Calculated properties

At the DFT-PBEsol level, IrSi$_{2}$ (#225) (-1.2% uniaxial strain along [001]) shows a min. optical phonon freq. at Γ (imag. as negative) of 268.0 1/cm.